Calculated properties

According to DFT (PBEsol), GeSi₂Sb₄ (space group P2₁/m) has a mean bond length between the Sb site and its 3 nearest neighbours of 2.682 Å.